Computed values

AlGaMn2Ni4(112) slab (#123), terminated by AlGaMn2Ni4 over AlGaMn2Ni4
functional: r²SCAN
work function: 4.71 eV

CsTmZnTe3 (Cmcm), Tm on Zn's site
functional: r2SCAN+rVV10 with HSE06 band edges
remark: further charges may be stable
number of unpaired electrons outside 4f shells in charge state +1: 0.00
number of unpaired electrons outside 4f shells in charge state 0: 1